Computed values

Q: What does GGA-PBEsol give for chalcopyrite CuAlS$_{2}$ (-1% biaxial strain parallel to (110))?
A: The strong optical absorption onset E$_{onset}$ at 10 μm⁻¹ is 2.989 eV, the reflectance at 589 nm is 25.02 %, the refractive index n (λ = 589 nm) is 2.999, the optical extinction coefficient at a wavelength of 589 nm is 0.089, the refractive index n (λ = 193 nm) is 3.074 and the optical extinction coefficient at a wavelength of 193 nm is 1.637.
In the lab, unstrained CuAlS2 (chalcopyrite, I-42d) shows a refractive index of 2.4.

Task: estimate the CAM-B3LYP result for 8H-SiC (strained +1.8% in shear between [11-20] and [1-100]).
Answer: strong optical absorption onset E$_{onset}$ at 10 μm⁻¹ 8.637 eV, reflectance at 589 nm 14.20 %, refractive index n (λ = 589 nm) 2.210, optical extinction coefficient at a wavelength of 589 nm 0.000, refractive index n (λ = 193 nm) 2.522 and optical extinction coefficient at a wavelength of 193 nm 0.000
Measurements on unstrained SiC (wurtzite, P63mc) find a refractive index of 2.648 (at 589.5 nm).

Q: What does rMGGAC give for Cs$_{2}$AlGaC$_{4}$O$_{12}$ [P-1]?
A: The strong optical absorption onset E$_{onset}$ at 10 μm⁻¹ is 6.341 eV, the reflectance at 589 nm is 5.789 %, the refractive index n (λ = 589 nm) is 1.634, the optical extinction coefficient at a wavelength of 589 nm is 0.000, the refractive index n (λ = 193 nm) is 1.981 and the optical extinction coefficient at a wavelength of 193 nm is 0.172.

Q: What does GGA-PBEsol give for RbAgSiCl$_{6}$ [P312] (at 2 GPa)?
A: The strong optical absorption onset E$_{onset}$ at 10 μm⁻¹ is 4.956 eV, the reflectance at 589 nm is 9.897 %, the refractive index n (λ = 589 nm) is 1.918, the optical extinction coefficient at a wavelength of 589 nm is 0.000, the refractive index n (λ = 193 nm) is 2.241 and the optical extinction coefficient at a wavelength of 193 nm is 0.242.

Task: estimate the r²SCANh result for Pb$_{2}$SnZnTe$_{4}$ [Pm].
Answer: strong optical absorption onset E$_{onset}$ at 10 μm⁻¹ 2.336 eV, reflectance at 589 nm 35.23 %, refractive index n (λ = 589 nm) 3.908, optical extinction coefficient at a wavelength of 589 nm 0.222, refractive index n (λ = 193 nm) 1.182 and optical extinction coefficient at a wavelength of 193 nm 1.914

Task: estimate the HSE result for PbSnO$_{2}$ [Pmmn].
Answer: strong optical absorption onset E$_{onset}$ at 10 μm⁻¹ 1.008 eV, reflectance at 589 nm 21.82 %, refractive index n (λ = 589 nm) 2.477, optical extinction coefficient at a wavelength of 589 nm 0.764, refractive index n (λ = 193 nm) 1.721 and optical extinction coefficient at a wavelength of 193 nm 1.529

Task: estimate the HSE result for BaAs$_{3}$ [P2$_{1}$/c] (with the lattice vectors of BaP$_{3}$).
Answer: strong optical absorption onset E$_{onset}$ at 10 μm⁻¹ 1.869 eV, reflectance at 589 nm 40.54 %, refractive index n (λ = 589 nm) 4.308, optical extinction coefficient at a wavelength of 589 nm 0.897, refractive index n (λ = 193 nm) 2.045 and optical extinction coefficient at a wavelength of 193 nm 2.517

Task: estimate the GGA-PBEsol result for Sb$_{2}$Te$_{3}$ [I4$_{1}$md] (with the lattice vectors of In$_{2}$Te$_{3}$).
Answer: strong optical absorption onset E$_{onset}$ at 10 μm⁻¹ 0.589 eV, reflectance at 589 nm 45.10 %, refractive index n (λ = 589 nm) 3.504, optical extinction coefficient at a wavelength of 589 nm 2.290, refractive index n (λ = 193 nm) 1.068 and optical extinction coefficient at a wavelength of 193 nm 1.550
Measurements on unstrained Sb2Te3 (trigonal, R-3m) find a refractive index of 9.

Q: What does DD-RSH-CAM give for B$_{6}$NP$_{5}$ [Pmm2] (-3% biaxial strain parallel to (001))?
A: The strong optical absorption onset E$_{onset}$ at 10 μm⁻¹ is 4.160 eV, the reflectance at 589 nm is 24.66 %, the refractive index n (λ = 589 nm) is 2.973, the optical extinction coefficient at a wavelength of 589 nm is 0.002, the refractive index n (λ = 193 nm) is 4.401 and the optical extinction coefficient at a wavelength of 193 nm is 1.628.

Task: estimate the HSE result for InGa$_{3}$PSb$_{3}$ [Amm2] (+1.5% biaxial strain parallel to (100)).
Answer: strong optical absorption onset E$_{onset}$ at 10 μm⁻¹ 1.796 eV, reflectance at 589 nm 39.34 %, refractive index n (λ = 589 nm) 4.119, refractive index n (λ = 193 nm) 1.083 and optical extinction coefficient at a wavelength of 193 nm 2.560

Task: estimate the r²SCAN result for AgBC4N4 [P-43m] (+1.6% biaxial strain in the (001) plane, other dimensions held).
Answer: strong optical absorption onset E$_{onset}$ at 10 μm⁻¹ 4.634 eV, reflectance at 589 nm 6.197 %, refractive index n (λ = 589 nm) 1.663, optical extinction coefficient at a wavelength of 589 nm 0.000, refractive index n (λ = 193 nm) 1.655 and optical extinction coefficient at a wavelength of 193 nm 0.006

Task: estimate the mBJ result for Al2GeS [I-42d] (at 6 GPa).
Answer: strong optical absorption onset E$_{onset}$ at 10 μm⁻¹ 2.678 eV, reflectance at 589 nm 29.98 %, refractive index n (λ = 589 nm) 3.420, optical extinction coefficient at a wavelength of 589 nm 0.040, refractive index n (λ = 193 nm) 1.470 and optical extinction coefficient at a wavelength of 193 nm 2.195

Task: estimate the HSE result for CuNbS$_{3}$ [R-3].
Answer: strong optical absorption onset E$_{onset}$ at 10 μm⁻¹ 1.122 eV, reflectance at 589 nm 54.72 %, refractive index n (λ = 589 nm) 3.355, optical extinction coefficient at a wavelength of 589 nm 3.267, refractive index n (λ = 193 nm) 1.946 and optical extinction coefficient at a wavelength of 193 nm 1.754

Task: estimate the GGA-PBEsol result for Pb$_{2}$ZnF$_{6}$ [I4/mmm].
Answer: strong optical absorption onset E$_{onset}$ at 10 μm⁻¹ 4.812 eV, reflectance at 589 nm 10.80 %, refractive index n (λ = 589 nm) 1.979, optical extinction coefficient at a wavelength of 589 nm 0.000, refractive index n (λ = 193 nm) 2.119 and optical extinction coefficient at a wavelength of 193 nm 1.106

Task: estimate the TPSS result for HfO$_{3}$ [Cmcm] (+1% biaxial strain parallel to (010)).
Answer: strong optical absorption onset E$_{onset}$ at 10 μm⁻¹ 5.971 eV, reflectance at 589 nm 12.26 %, refractive index n (λ = 589 nm) 2.078, optical extinction coefficient at a wavelength of 589 nm 0.000, refractive index n (λ = 193 nm) 2.809 and optical extinction coefficient at a wavelength of 193 nm 0.373

Task: estimate the r²SCAN result for MgAsP [C222] (strained +0.75% in shear between [001] and [010]).
Answer: strong optical absorption onset E$_{onset}$ at 10 μm⁻¹ 2.365 eV, reflectance at 589 nm 33.10 %, refractive index n (λ = 589 nm) 3.702, optical extinction coefficient at a wavelength of 589 nm 0.160, refractive index n (λ = 193 nm) 1.587 and optical extinction coefficient at a wavelength of 193 nm 2.549